When Mg4CuZn (I422, No. 97) is calculated with hybrid DFT (HSE06), the theoretical Eg is 0.00 eV.

When the (101) facet of Al4Si (I4/m, No. 87) (film 13.5 angstroms in thickness) is calculated with hybrid DFT (HSE06), the theoretical Eg is 0.00 eV.

When InGa3Al8As12 (Cm, No. 8) is calculated with r2SCAN-L, the theoretical Eg is 1.67 eV.

We ran DFT (LDA) on MgPd8 (I4/mmm, No. 139) and found that its theoretical Eg is 0.00 eV.

We ran HISS+SOC on TaMoAs2 (P-3m1) and found that its theoretical Eg is 0.00 eV.

When the (010) surface of Ag2In (Pnma) (8.4 Å film) is calculated with DFT (PBEsol), the theoretical Eg is 0.00 eV.

When the (010) surface of CrZrTaC3 (Imm2) (6.7 Å film) is calculated with HSEsol, the theoretical Eg is 0.00 eV.

We ran r2SCAN+SOC on the (100) surface of CaMgIn (P4/nmm) (13.4 Å film) and found that its theoretical Eg is 0.00 eV.

We ran DFT (r2SCAN) on the (11-20) facet of Mo2Ru3Ni (P-6m2, No. 187) (film 4.1 angstroms in thickness) and found that its theoretical Eg is 0.00 eV.

We ran AM05 on the (010) surface of Ba2AuCu (Amm2) (4.5 Å film) and found that its theoretical Eg is 0.00 eV.

We ran WC on a (11-20) film of Ca2SF2 (about 10 Å thick (on the ordered crystal's own axes), with Pb for the outermost Ca) and found that its theoretical Eg is 2.25 eV.

We ran DFT (LDA) on trigonal Na3InCl6 and found that its theoretical Eg is 3.66 eV.

When the (10-10) surface of HfCu2Al (P63/mmc) (10.8 Å film) is calculated with DFT (PBEsol), the theoretical Eg is 0.00 eV.

We ran hybrid DFT (HSE06) on ZrBi (P4/nmm, No. 129) and found that its theoretical Eg is 0.00 eV.

We ran hybrid DFT (HSE06) on the (110) facet of TaWSi4 (P4/mmm, No. 123) (film 4.6 angstroms in thickness) and found that its theoretical Eg is 0.00 eV.

We ran DFT (r2SCAN) on Y2HfIrSi2 (P-4m2, No. 115) and found that its theoretical Eg is 0.00 eV.

When ScTi2Fe3 (P4/mmm, No. 123) is calculated with DFT (r2SCAN), the theoretical Eg is 0.00 eV.

We ran vdW-DF-C09 on the (11-20) facet of SrAg2Te2 (P-3m1, No. 164) (film 11.6 angstroms in thickness) and found that its theoretical Eg is 1.23 eV.

We ran hybrid DFT (HSE06) on the (010) facet of HfNb3C2N2 (Cm, No. 8) (film 4.6 angstroms in thickness) and found that its theoretical Eg is 0.00 eV.

We ran hybrid DFT (HSE06) on L21 HoCu2In and found that its theoretical Eg is 0.00 eV.

We ran hybrid DFT (HSE06) on the (11-20) surface of CoNiCu2 (P3m1) (6.2 Å film) and found that its theoretical Eg is 0.00 eV.

When the (100) facet of YPtZnAl2 (I4mm, No. 107) (film 10.2 angstroms in thickness) is calculated with hybrid DFT (HSE06), the theoretical Eg is 0.00 eV.

We ran rMS-RPBEl on CaMg2Hf9N3 (P-3m1, No. 164) and found that its theoretical Eg is 0.00 eV.

When the (110) facet of CaNiGa2 (Cmcm, No. 63) (film 3.7 angstroms in thickness) is calculated with hybrid DFT (HSE06), the theoretical Eg is 0.00 eV.

When Ag4Cu3 (I4mm) is calculated with HISS, the theoretical Eg is 0.00 eV.

When a thin film exposing the (100) face of TiPdNiAu (approximately 8 Å thick, with Cd on the outermost Au sites) is calculated with hybrid DFT (HSE06), the theoretical Eg is 0.00 eV.

We ran hybrid DFT (HSE06) on the (11-20) facet of zinc metasilicate ilmenite (film 9.5 angstroms in thickness) and found that its theoretical Eg is 4.76 eV.

We ran HISS on Ga5PAs3Sb (R3m, No. 160) and found that its theoretical Eg is 0.76 eV.

We ran hybrid DFT (HSE06) on HfNb2VN4 (P3m1, No. 156) and found that its theoretical Eg is 0.00 eV.

We ran r2SCAN-L on HfZrTiN2 (Cm, No. 8) and found that its theoretical Eg is 0.00 eV.

When the (001) surface of HgP2 (P43212) (9.8 Å film) is calculated with hybrid DFT (HSE06), the theoretical Eg is 1.87 eV.

When the (11-20) facet of CdHg3Se2Te2 (R3m, No. 160) (film 6.7 angstroms in thickness) is calculated with DFT (LDA), the theoretical Eg is 0.89 eV.